Calculated properties

When a thin (100)-oriented layer of CaRuCuSi₂ (around 8 angstroms thick, outermost calcium swapped out for magnesium) is calculated with MGGAC, the work function is 4.56 eV. We ran r2SCAN on the orthorhombic Sr₂GeO₄ (0 1 0) surface (Fddd, orthorhombic) (7.8 Å thick film) and found that its surface energy is 1.10 J/m².